Simulation summary

Within PET-OMat-S (machine-learned potential), MoNb3W4 (P4/mmm, #123) is found to have a ΔEf of 0.0 eV/atom. PSY (Pnma, #62) was studied in rev-vdW-DF2, where its volume equals 19 A^3/atom.